Within r2SCAN+rVV10, YAt3 (space group Cmcm) (remark: doubtful: it includes the strain energy of another functional's geometry) is found to have a formation energy of -1.59 eV/atom.
Ti4N3 (space group I4/mmm, #139) was studied in r2SCAN, where its formation energy equals -1.74 eV/atom.
Within WC, Na5LiCl3Br3 (space group P1, #1) (remark: doubtful: it includes the strain energy of another functional's geometry) is found to have a formation energy of -1.74 eV/atom.
Within r2SCAN, TaRhCoCu (space group F-43m, #216) is found to have a formation energy of -0.21 eV/atom.